Compound; Space group; System; measured; Theory; Remark; Result
BaSe2S; P-42_1m; -; -; phonons at Γ and the response to a field (r2SCAN+rVV10); -; "static permittivity, as AMSET was given it 12.3; polar phonon's effective energy 16 meV"
ordered Hf0.875Ti0.125O2; P1; -; -; r²SCAN; -; magnetic moment 0.00 μB per atom
AgZn2InS4; I-4; -; -; r2SCAN with the gap of HSE06, with independent particles; -; highest principal refractive index at 1550 nm 2.40
TaNbC2; R-3m; -; -; r²SCAN; -; "root-mean-square Fermi velocity 8.31 10⁵ m/s; plasma frequency along a 7.41 eV; plasma frequency along b 7.41 eV; plasma frequency along c 6.71 eV"
NaZr3N4; Pm-3m; spin-orbit: if heavy; -; r²SCAN; -; "logarithmic mean energy of the phonons that couple 35.4 meV; London penetration depth without defects in r2SCAN, with any correction for spin-orbit coupling 49 nm; coherence length without defects in r2SCAN, with any correction for spin-orbit coupling 331 nm; spread of the superconducting gap over the Fermi surface in r2SCAN, with any correction for spin-orbit coupling 18 %; product of λ and the phonons' mean square energy in r2SCAN, with any correction for spin-orbit coupling 943 meV²"
CuNi2O4; Fd-3m; -; -; r²SCAN; -; "largest atomic moment 0.82 μB; magnetisation 0.17 T; size of the spin polarisation at Fermi level 100 %"
CaPd3Si2; C2/m; -; -; r²SCAN; -; magnetic moment 0.00 μB per atom
InGaTe; P3m1; -; -; HSE; -; calculated band gap 0.00 eV
TiV2O4; Imma; temperature: 300, grain: 50; -; HSE; without scattering by spins; "lattice thermal conductivity in its best direction at 300 K by the Boltzmann equation in HSE06 20.65 W/(m K); mean lattice thermal conductivity with one isotope of each element at 300 K by the Boltzmann equation in HSE06 13.05 W/(m K); lattice thermal conductivity along a at 300 K by the Boltzmann equation in HSE06 8.40 W/(m K); lattice thermal conductivity along b at 300 K by the Boltzmann equation in HSE06 20.65 W/(m K); lattice thermal conductivity along c at 300 K by the Boltzmann equation in HSE06 9.95 W/(m K)"
cubic zirconium dioxide; -; -; "density 5.9 g/cm³ (cubic, stabilised with CaO); ZrO2 (phase not stated): cohesive energy 7.573 eV per atom (heats of formation)"; r2SCAN+rVV10; -; "density 6.25 g/cm³; energy above competing phases 46 meV/atom; cohesive energy 7.65 eV/atom"
Li2CuSn2; I4_1/amd; (105) face; -; r2SCAN+rVV10; -; surface energy 0.98 J/m²
ordered In0.5Al0.5Sb; P-4m2; temperature: 300, mass of: In, mass: 69.7; -; Boltzmann equation in the hybrid HSE06, with In's mass set to 69.7; -; "mean lattice thermal conductivity at 300 K by the Boltzmann equation in HSE06, with one element's mass changed 27.78 W/(m K); lattice thermal conductivity in its best direction at 300 K by the Boltzmann equation in HSE06, with one element's mass changed 29.43 W/(m K); lattice thermal conductivity in its worst direction at 300 K by the Boltzmann equation in HSE06, with one element's mass changed 24.48 W/(m K); ratio of the best direction's lattice thermal conductivity to the worst's at 300 K by the Boltzmann equation in HSE06, with one element's mass changed 1.20; mean lattice thermal conductivity with one isotope of each element at 300 K by the Boltzmann equation in HSE06, with one element's mass changed 28.15 W/(m K); mean width of the phonons, as a share of their frequency, at 300 K by the Boltzmann equation in HSE06, with one element's mass changed 0.45 %"
K2AuP; Cmcm; (310) face; -; r²SCAN; -; surface energy 0.51 J/m²
ZnS; R3m; -; ZnS (sphalerite, F-43m): band gap 3.54 eV (298 K); HSE; -; calculated least direct gap 3.44 eV
ordered Ba0.875Sr0.125TiO3; I4mm; -; -; HSE; -; calculated band gap 3.37 eV
Ca4GdBi3; P-6c2; -; -; r²SCAN; -; "density 6.11 g/cm³; energy above competing phases 43 meV/atom; cohesive energy 3.37 eV/atom; states at Fermi level 0.24 per eV per atom"
barium tetratitanate; Pmmn; (001) face; -; r²SCAN; -; surface energy 0.61 J/m²
Sc3N2S; P6_3/mmc; -; -; r²SCAN; -; formation energy -2.14 eV per atom
Sr2MnHfO6; I4/m; -; -; r2SCAN+U; -; volume 12.3 Å³ per atom
hexagonal lanthanum oxysulfide; -; -; -; an optimally tuned hybrid (PBE-based, with a spin-orbit correction); -; calculated excess of the least direct gap over the band gap, by the optimally tuned hybrid 0.34 eV
Zn4OS3; P-43m; -; -; PBEsol, with the gap widened to HSE06's; -; "electronic permittivity with the gap widened to HSE06's 5.2; static permittivity with the gap widened to HSE06's 9.4"
elpasolite Rb2NaCuF6; -; -; -; r2SCAN+U; -; formation energy -2.58 eV per atom
Zr2Co; I4/mcm; (110) face; -; r²SCAN; -; surface energy 1.90 J/m²
A15 Ta3Au; Pm-3n; (110) face; -; r²SCAN; -; surface energy 2.63 J/m²